Relaxed structures from a DFT study of SiH(NMe2)3 adsorbed on bare Cu(100)

They can include metastable forms and reference structures, such as a clean host or a free molecule. Learned potentials proposed many of the starting structures, and made any amorphous part.

A slab (C6Cu64H19N3Si), relaxed in r2SCAN+rVV10 with the first 32 atoms held:
93
Lattice="10.07 0 0 0 10.07 0 0 0 26" pbc="T T F"
Cu 1.259 1.259 5
Cu 3.776 1.259 5
Cu 6.294 1.259 5
Cu 8.811 1.259 5
Cu 1.259 3.776 5
Cu 3.776 3.776 5
Cu 6.294 3.776 5
Cu 8.811 3.776 5
Cu 1.259 6.294 5
Cu 3.776 6.294 5
Cu 6.294 6.294 5
Cu 8.811 6.294 5
Cu 1.259 8.811 5
Cu 3.776 8.811 5
Cu 6.294 8.811 5
Cu 8.811 8.811 5
Cu 0 0 6.78
Cu 2.518 0 6.78
Cu 5.035 0 6.78
Cu 7.553 0 6.78
Cu 0 2.518 6.78
Cu 2.518 2.518 6.78
Cu 5.035 2.518 6.78
Cu 7.553 2.518 6.78
Cu 0 5.035 6.78
Cu 2.518 5.035 6.78
Cu 5.035 5.035 6.78
Cu 7.553 5.035 6.78
Cu 0 7.553 6.78
Cu 2.518 7.553 6.78
Cu 5.035 7.553 6.78
Cu 7.553 7.553 6.78
Cu 3.76 1.273 8.548
Cu 6.308 1.244 8.579
Cu 8.79 1.236 8.598
Cu 1.247 1.269 8.562
Cu 1.261 3.773 8.569
Cu 3.765 3.788 8.56
Cu 6.293 3.777 8.551
Cu 8.824 3.765 8.557
Cu 1.27 6.283 8.559
Cu 3.801 6.317 8.6
Cu 6.29 6.321 8.601
Cu 8.816 6.291 8.564
Cu 1.259 8.813 8.553
Cu 3.791 8.796 8.582
Cu 6.299 8.802 8.623
Cu 8.787 8.815 8.6
Cu 2.501 0.004 10.286
Cu 4.978 0.057 10.257
Cu 2.518 2.517 10.31
Cu 5.03 2.534 10.28
Cu 7.551 2.531 10.293
Cu 10.066 2.517 10.307
Cu 0.001 5.034 10.302
Cu 2.518 5.039 10.305
Cu 5.041 5.016 10.279
Cu 7.56 4.992 10.284
Cu 0.043 7.548 10.288
Cu 7.612 7.499 10.343
Cu 2.504 7.554 10.297
Cu 0.014 10.063 10.287
Cu 5.038 7.603 10.469
Cu 7.505 10.064 10.452
H 7.814 7.308 12.038
H 5.468 0.822 12.722
N 5.255 7.694 12.663
N 7.329 9.871 12.742
H 9.04 1.021 12.829
H 5.918 5.671 12.763
H 4.164 5.895 12.79
H 4.103 9.475 12.788
H 6.881 1.84 12.892
Si 6.948 8.163 12.943
H 9.387 9.358 12.886
H 3.213 7.987 13.04
C 8.7 0.064 13.235
C 6.445 0.884 13.2
C 5.112 6.301 13.155
C 4.161 8.492 13.251
H 8.536 5.959 13.657
H 8.733 0.099 14.331
H 6.327 0.892 14.292
H 5.13 6.261 14.252
H 4.269 8.593 14.341
N 7.519 7.612 14.461
C 8.23 6.359 14.626
H 7.61 5.6 15.127
H 9.134 6.505 15.23
H 6.598 9.158 15.545
C 7.121 8.215 15.716
H 6.449 7.56 16.29
H 7.994 8.426 16.346

A slab (C6Cu64H19N3Si), relaxed in r2SCAN+rVV10 with the first 32 atoms held:
93
Lattice="10.07 0 0 0 10.07 0 0 0 26" pbc="T T F"
Cu 1.259 1.259 5
Cu 3.776 1.259 5
Cu 6.294 1.259 5
Cu 8.811 1.259 5
Cu 1.259 3.776 5
Cu 3.776 3.776 5
Cu 6.294 3.776 5
Cu 8.811 3.776 5
Cu 1.259 6.294 5
Cu 3.776 6.294 5
Cu 6.294 6.294 5
Cu 8.811 6.294 5
Cu 1.259 8.811 5
Cu 3.776 8.811 5
Cu 6.294 8.811 5
Cu 8.811 8.811 5
Cu 0 0 6.78
Cu 2.518 0 6.78
Cu 5.035 0 6.78
Cu 7.553 0 6.78
Cu 0 2.518 6.78
Cu 2.518 2.518 6.78
Cu 5.035 2.518 6.78
Cu 7.553 2.518 6.78
Cu 0 5.035 6.78
Cu 2.518 5.035 6.78
Cu 5.035 5.035 6.78
Cu 7.553 5.035 6.78
Cu 0 7.553 6.78
Cu 2.518 7.553 6.78
Cu 5.035 7.553 6.78
Cu 7.553 7.553 6.78
Cu 1.259 6.282 8.547
Cu 1.259 8.824 8.546
Cu 1.259 1.268 8.566
Cu 3.768 1.259 8.562
Cu 6.294 1.259 8.554
Cu 8.82 1.261 8.562
Cu 1.258 3.764 8.562
Cu 3.772 3.772 8.562
Cu 6.294 3.78 8.555
Cu 8.815 3.774 8.563
Cu 3.802 6.308 8.593
Cu 6.294 6.331 8.635
Cu 8.785 6.309 8.594
Cu 3.802 8.797 8.593
Cu 6.294 8.773 8.634
Cu 8.787 8.799 8.592
Cu 5.039 0.038 10.283
Cu 7.549 0.043 10.281
Cu 2.521 2.515 10.313
Cu 5.039 2.516 10.302
Cu 7.549 2.519 10.302
Cu 10.067 2.515 10.313
Cu 0.005 5.027 10.28
Cu 2.511 5.027 10.278
Cu 5.033 4.994 10.286
Cu 7.553 4.999 10.29
Cu 0.04 7.559 10.266
Cu 2.48 7.558 10.266
Cu 0.006 10.069 10.291
Cu 2.513 10.068 10.292
Cu 4.995 7.555 10.496
Cu 7.594 7.562 10.495
H 6.328 5.382 12.57
H 2.778 7.026 12.654
H 9.827 7.139 12.659
N 4.828 7.527 12.722
N 7.76 7.569 12.713
H 3.853 5.635 12.808
H 8.799 5.712 12.818
H 3.58 9.213 12.776
H 8.957 9.293 12.774
H 7.233 9.627 12.812
H 5.292 9.599 12.852
C 3.695 6.666 13.136
C 8.92 6.75 13.139
Si 6.308 6.704 13.231
C 4.538 8.892 13.198
C 8.001 8.947 13.181
H 3.563 6.686 14.226
H 9.047 6.784 14.229
H 4.463 8.933 14.293
H 8.053 9.001 14.276
H 6.377 4.287 14.598
N 6.315 6.361 14.91
C 6.371 5.005 15.419
H 6.262 8.365 15.548
H 7.277 4.843 16.019
C 6.304 7.357 15.961
H 5.505 4.786 16.056
H 5.435 7.23 16.622
H 7.205 7.289 16.587

A slab (C6Cu64H19N3Si), relaxed in r2SCAN+rVV10 with the first 32 atoms held:
93
Lattice="10.07 0 0 0 10.07 0 0 0 26" pbc="T T F"
Cu 1.259 1.259 5
Cu 3.776 1.259 5
Cu 6.294 1.259 5
Cu 8.811 1.259 5
Cu 1.259 3.776 5
Cu 3.776 3.776 5
Cu 6.294 3.776 5
Cu 8.811 3.776 5
Cu 1.259 6.294 5
Cu 3.776 6.294 5
Cu 6.294 6.294 5
Cu 8.811 6.294 5
Cu 1.259 8.811 5
Cu 3.776 8.811 5
Cu 6.294 8.811 5
Cu 8.811 8.811 5
Cu 0 0 6.78
Cu 2.518 0 6.78
Cu 5.035 0 6.78
Cu 7.553 0 6.78
Cu 0 2.518 6.78
Cu 2.518 2.518 6.78
Cu 5.035 2.518 6.78
Cu 7.553 2.518 6.78
Cu 0 5.035 6.78
Cu 2.518 5.035 6.78
Cu 5.035 5.035 6.78
Cu 7.553 5.035 6.78
Cu 0 7.553 6.78
Cu 2.518 7.553 6.78
Cu 5.035 7.553 6.78
Cu 7.553 7.553 6.78
Cu 1.243 8.825 8.548
Cu 6.306 1.247 8.557
Cu 1.247 1.27 8.56
Cu 3.776 1.259 8.551
Cu 8.814 1.256 8.57
Cu 1.284 3.8 8.6
Cu 3.772 3.803 8.602
Cu 6.299 3.773 8.564
Cu 8.823 3.766 8.559
Cu 1.275 6.278 8.583
Cu 3.782 6.285 8.623
Cu 6.27 6.298 8.599
Cu 8.812 6.296 8.553
Cu 3.791 8.796 8.58
Cu 6.274 8.789 8.598
Cu 8.8 8.822 8.563
Cu 0.001 0 10.31
Cu 2.513 0.017 10.281
Cu 5.034 0.013 10.293
Cu 7.549 0 10.307
Cu 0.001 2.521 10.306
Cu 2.524 2.498 10.28
Cu 5.043 2.474 10.283
Cu 7.554 2.517 10.302
Cu 5.095 4.982 10.341
Cu 7.597 5.03 10.288
Cu 10.057 5.037 10.298
Cu 7.567 7.546 10.287
Cu 2.462 7.609 10.258
Cu 10.054 7.556 10.287
Cu 4.99 7.546 10.449
Cu 2.521 5.086 10.472
H 5.298 4.787 12.034
N 2.744 5.176 12.665
H 2.959 8.372 12.724
H 3.4 3.15 12.764
H 1.648 3.38 12.794
H 1.595 6.957 12.791
N 4.819 7.349 12.751
H 6.532 8.568 12.827
Si 4.439 5.642 12.945
H 6.876 6.834 12.891
H 4.373 9.389 12.897
H 0.706 5.471 13.053
C 2.598 3.783 13.158
C 6.192 7.612 13.238
C 3.935 8.434 13.205
C 1.655 5.975 13.257
H 5.994 3.41 13.641
H 2.617 3.744 14.255
H 1.769 6.08 14.345
H 6.229 7.653 14.334
H 3.813 8.444 14.297
N 5.017 5.082 14.458
C 5.708 3.817 14.613
H 5.083 3.07 15.124
H 6.624 3.948 15.204
H 4.148 6.649 15.554
C 4.652 5.694 15.718
H 3.975 5.055 16.303
H 5.54 5.886 16.334

A slab (C6Cu64H19N3Si), relaxed in r2SCAN+rVV10 with the first 32 atoms held:
93
Lattice="10.07 0 0 0 10.07 0 0 0 26" pbc="T T F"
Cu 1.259 1.259 5
Cu 3.776 1.259 5
Cu 6.294 1.259 5
Cu 8.811 1.259 5
Cu 1.259 3.776 5
Cu 3.776 3.776 5
Cu 6.294 3.776 5
Cu 8.811 3.776 5
Cu 1.259 6.294 5
Cu 3.776 6.294 5
Cu 6.294 6.294 5
Cu 8.811 6.294 5
Cu 1.259 8.811 5
Cu 3.776 8.811 5
Cu 6.294 8.811 5
Cu 8.811 8.811 5
Cu 0 0 6.78
Cu 2.518 0 6.78
Cu 5.035 0 6.78
Cu 7.553 0 6.78
Cu 0 2.518 6.78
Cu 2.518 2.518 6.78
Cu 5.035 2.518 6.78
Cu 7.553 2.518 6.78
Cu 0 5.035 6.78
Cu 2.518 5.035 6.78
Cu 5.035 5.035 6.78
Cu 7.553 5.035 6.78
Cu 0 7.553 6.78
Cu 2.518 7.553 6.78
Cu 5.035 7.553 6.78
Cu 7.553 7.553 6.78
Cu 1.271 8.811 8.548
Cu 8.799 8.811 8.546
Cu 1.244 1.285 8.594
Cu 3.78 1.256 8.562
Cu 6.293 1.251 8.562
Cu 8.825 1.285 8.593
Cu 1.222 3.776 8.636
Cu 3.772 3.777 8.556
Cu 6.293 3.776 8.554
Cu 8.85 3.776 8.634
Cu 1.244 6.268 8.594
Cu 3.779 6.297 8.562
Cu 6.292 6.302 8.562
Cu 8.825 6.268 8.592
Cu 3.789 8.811 8.562
Cu 6.285 8.812 8.566
Cu 5.038 0.003 10.313
Cu 2.556 2.517 10.29
Cu 5.034 2.521 10.303
Cu 7.511 2.521 10.281
Cu 2.554 5.036 10.291
Cu 5.034 5.032 10.303
Cu 7.511 5.031 10.28
Cu 5.038 7.55 10.314
Cu 2.525 7.558 10.281
Cu 7.554 7.559 10.291
Cu 10.065 7.591 10.266
Cu 10.065 10.031 10.265
Cu 2.526 10.065 10.28
Cu 7.554 10.064 10.291
Cu 10.066 2.479 10.498
Cu 10.065 5.073 10.495
H 0.472 0.257 12.652
N 10.059 2.312 12.706
H 2.15 3.786 12.652
N 10.047 5.247 12.73
H 8.337 6.463 12.718
H 0.444 7.304 12.653
H 8.364 1.073 12.761
H 1.872 1.32 12.812
H 7.988 2.788 12.814
H 7.982 4.747 12.842
H 1.852 6.252 12.828
C 0.837 1.173 13.133
C 0.815 6.396 13.145
C 8.688 2.034 13.175
C 8.669 5.525 13.174
Si 0.805 3.781 13.263
H 0.805 1.043 14.223
H 0.781 6.537 14.234
H 8.638 1.972 14.27
H 8.609 5.635 14.265
H 3.159 3.637 14.733
N 1.077 3.772 14.956
C 2.406 3.644 15.521
H 9.12 3.871 15.514
C 0.038 3.791 15.966
H 2.507 2.714 16.097
H 2.628 4.48 16.197
H 0.054 2.875 16.574
H 0.164 4.641 16.65

A slab (C6Cu64H19N3Si), relaxed in rev-vdW-DF2 with the first 32 atoms held:
93
Lattice="10.204 0 0 0 10.204 0 0 0 26.3458" pbc="T T F"
Cu 1.276 1.276 5.066
Cu 3.826 1.276 5.066
Cu 6.378 1.276 5.066
Cu 8.928 1.276 5.066
Cu 1.276 3.826 5.066
Cu 3.826 3.826 5.066
Cu 6.378 3.826 5.066
Cu 8.928 3.826 5.066
Cu 1.276 6.378 5.066
Cu 3.826 6.378 5.066
Cu 6.378 6.378 5.066
Cu 8.928 6.378 5.066
Cu 1.276 8.928 5.066
Cu 3.826 8.928 5.066
Cu 6.378 8.928 5.066
Cu 8.928 8.928 5.066
Cu 0 0 6.87
Cu 2.551 0 6.87
Cu 5.102 0 6.87
Cu 7.653 0 6.87
Cu 0 2.551 6.87
Cu 2.551 2.551 6.87
Cu 5.102 2.551 6.87
Cu 7.653 2.551 6.87
Cu 0 5.102 6.87
Cu 2.551 5.102 6.87
Cu 5.102 5.102 6.87
Cu 7.653 5.102 6.87
Cu 0 7.653 6.87
Cu 2.551 7.653 6.87
Cu 5.102 7.653 6.87
Cu 7.653 7.653 6.87
Cu 1.264 1.286 8.671
Cu 3.81 1.291 8.657
Cu 6.392 1.261 8.689
Cu 8.907 1.252 8.708
Cu 1.277 3.824 8.681
Cu 3.815 3.838 8.67
Cu 6.378 3.826 8.66
Cu 8.941 3.815 8.668
Cu 1.287 6.367 8.669
Cu 3.852 6.403 8.71
Cu 6.372 6.405 8.71
Cu 8.934 6.372 8.674
Cu 1.277 8.93 8.662
Cu 3.842 8.913 8.693
Cu 6.382 8.92 8.732
Cu 8.903 8.933 8.708
Cu 2.534 0.004 10.419
Cu 5.046 0.059 10.387
Cu 10.2 2.549 10.443
Cu 2.551 2.551 10.445
Cu 5.098 2.569 10.416
Cu 7.651 2.561 10.427
Cu 0.001 5.101 10.439
Cu 2.553 5.106 10.441
Cu 5.109 5.086 10.408
Cu 7.659 5.06 10.418
Cu 0.041 7.649 10.421
Cu 2.538 7.655 10.429
Cu 0.013 10.197 10.414
Cu 7.712 7.597 10.465
Cu 5.111 7.711 10.609
Cu 7.602 10.192 10.587
H 7.881 7.423 12.232
H 5.586 0.841 12.933
N 5.318 7.825 12.852
N 7.437 9.988 12.924
H 9.187 0.969 12.996
H 5.949 5.783 12.954
H 4.187 6.039 12.974
H 9.493 9.419 13.048
H 4.202 9.641 12.954
H 7.03 1.842 13.078
H 3.263 8.162 13.175
Si 7.024 8.277 13.15
C 5.148 6.431 13.345
C 8.823 0.013 13.406
C 6.579 0.887 13.395
C 4.224 8.646 13.415
H 8.678 6.123 13.89
H 8.869 0.047 14.511
H 6.48 0.9 14.498
H 5.158 6.389 14.45
H 4.302 8.741 14.516
N 7.568 7.729 14.692
C 8.354 6.519 14.864
H 7.779 5.726 15.381
H 9.261 6.722 15.465
H 6.549 9.237 15.762
C 7.136 8.325 15.943
H 6.505 7.631 16.533
H 8.002 8.603 16.575

A slab (C6Cu64H19N3Si), relaxed in vdW-DF2 with the first 32 atoms held:
93
Lattice="10.6168 0 0 0 10.6168 0 0 0 27.4118" pbc="T T F"
Cu 1.327 1.327 5.271
Cu 3.981 1.327 5.271
Cu 6.636 1.327 5.271
Cu 9.289 1.327 5.271
Cu 1.327 3.981 5.271
Cu 3.981 3.981 5.271
Cu 6.636 3.981 5.271
Cu 9.289 3.981 5.271
Cu 1.327 6.636 5.271
Cu 3.981 6.636 5.271
Cu 6.636 6.636 5.271
Cu 9.289 6.636 5.271
Cu 1.327 9.289 5.271
Cu 3.981 9.289 5.271
Cu 6.636 9.289 5.271
Cu 9.289 9.289 5.271
Cu 0 0 7.148
Cu 2.655 0 7.148
Cu 5.308 0 7.148
Cu 7.963 0 7.148
Cu 0 2.655 7.148
Cu 2.655 2.655 7.148
Cu 5.308 2.655 7.148
Cu 7.963 2.655 7.148
Cu 0 5.308 7.148
Cu 2.655 5.308 7.148
Cu 5.308 5.308 7.148
Cu 7.963 5.308 7.148
Cu 0 7.963 7.148
Cu 2.655 7.963 7.148
Cu 5.308 7.963 7.148
Cu 7.963 7.963 7.148
Cu 1.33 1.333 9.029
Cu 3.978 1.331 9.03
Cu 6.633 1.329 9.024
Cu 9.296 1.331 9.023
Cu 1.33 3.98 9.033
Cu 3.977 3.979 9.031
Cu 6.632 3.982 9.026
Cu 9.296 3.98 9.026
Cu 1.329 6.629 9.025
Cu 3.978 6.63 9.023
Cu 6.648 6.646 9.049
Cu 9.278 6.648 9.049
Cu 1.328 9.294 9.024
Cu 3.981 9.294 9.026
Cu 9.277 9.278 9.049
Cu 6.648 9.277 9.052
Cu 0.002 0.007 10.841
Cu 5.308 0.008 10.835
Cu 7.97 0.031 10.836
Cu 5.303 5.305 10.845
Cu 7.969 5.281 10.832
Cu 0.027 7.961 10.828
Cu 5.277 7.954 10.834
Cu 2.651 0 10.851
Cu -0.001 2.655 10.858
Cu 2.655 2.654 10.861
Cu 5.31 2.658 10.852
Cu 7.964 2.653 10.853
Cu 0.003 5.307 10.852
Cu 2.654 5.311 10.859
Cu 2.655 7.962 10.853
Cu 7.96 7.963 10.954
H 7.952 7.955 12.893
H 10.281 8.785 13.404
H 5.569 10.604 13.392
H 7.704 5.432 13.673
H 5.989 5.05 13.891
H 5.033 9.011 13.951
H 7.791 0.882 14.216
C 5.549 9.921 14.259
C 6.88 5.455 14.391
H 0.668 7.769 14.449
Si 7.691 8.111 14.393
C 10.482 8.518 14.444
N 6.907 9.62 14.74
N 6.644 6.826 14.869
H 0.243 9.42 14.951
H 4.956 10.408 15.045
C 7.659 0.222 15.087
N 9.271 7.99 15.085
H 7.139 4.782 15.221
H 4.585 6.634 15.375
H 8.644 10.58 15.475
C 5.542 6.914 15.837
H 7.124 0.789 15.858
H 5.457 7.927 16.227
H 10.285 6.811 16.526
C 9.485 7.561 16.474
H 5.713 6.236 16.684
H 8.573 7.114 16.876
H 9.772 8.401 17.123
